Simulation summary

Hf2PtNiSi2 (R3m, #160), gold-for-platinum substitution, substituted fraction x = 1/4 | MS-B86bl (remark: doubtful: it includes the strain energy of another functional's geometry) | substitutional energy 2.0 eV
SrPtCuGa2 (Cmme, #67), tin-for-gallium substitution (5-fold site), substituted fraction x = 1/12 | BEEF-vdW | DOS near EF (about ±0.4 eV) 0.477 states/eV per atom
KVCl6 (Imm2) | DFT-PBEsol | lattice parameter a 6.769 angstrom | cell length b 6.791 angstrom | length of lattice vector c 9.556 angstrom | density 2.289 g cm⁻³ | ⟨dNN⟩ 2.395 angstrom | average distance from K to its 12 nearest neighbors 3.389 angstrom
In3Al3As4Sb2 (Cm), neutral Sb-on-In antisite (next to 3 As and 1 Sb), 36-atom cell, from the pure elements | DFT-PBEsol | formation energy E_f 1.5 eV
Y8O3N (C222, #21) | optPBE-vdW (remark: doubtful: it includes the strain energy of another functional's geometry) | excess enthalpy over a mechanical mixture of I41/amd Y2O and I41/amd Y2N -12.10 meV per atom
CuZnF5 (C2/c, #15), neutral fluorine vacancy (site 1 of 3), 28-atom simulation cell, with respect to the elemental phases | SevenNet-l3i5+D3(BJ) (machine-learned potential) (remark: not the ground state) | formation energy E_f 1.3 eV
In2GaP2Sb (Imm2, #44), (010) face, t_film = 18.8 Å | PET-OMat-S (machine-learned potential) | surface formation energy 0.6 J/m²
Ba2SrTaO6 (P21/c), Na substituting for Sr, 1 in 4 | DFT (r2SCAN) | substitutional energy 4.6 eV
NaScBi2O6 (R3, #146), neutral scandium-on-bismuth antisite (site 2 of 2), 30-atom simulation cell, with respect to the elemental phases | DFT (LDA) (remark: doubtful: it includes the strain energy of another functional's geometry) | formation energy E_f -5.4 eV
LuVO4 (lutetium orthovanadate) (C2/c, #15), indium-for-vanadium substitution, substituted fraction x = 1/4 | DFT-PBEsol | calculated energy separation between the highest filled and lowest empty states 0.000 eV
Pd2Te3 (P-3m1, #164) | TM | DOS near EF (about ±0.4 eV) 0.524 states/eV per atom
Sr3Zr2RuO9 (P4/mmm, #123) | DFT (r2SCAN) (remark: doubtful) | maximum atom-resolved spin moment 1.265 Bohr magnetons
Nb8W (I4/mmm), (110) surface, 20.8 Å film | r2SCAN+SOC (remark: doubtful: it includes the strain energy of another functional's geometry) | surface formation energy 2.2 J/m²
Sc3InN2 (P63/mmc) | hybrid DFT (HSE06) (remark: doubtful) | DOS near EF (about ±0.4 eV) 0.278 states/eV per atom
ScTi3In3 (P63/m), (10-10) surface, 14.2 Å film | DFT (r2SCAN) | ⟨dNN⟩ 2.809 angstrom | geometric slab thickness excluding atomic radii 13.54 angstrom | minimum interatomic distance 2.698 angstrom
NbPd2 (I4/mmm) | HSEsol | calculated electronic band gap 0.0 eV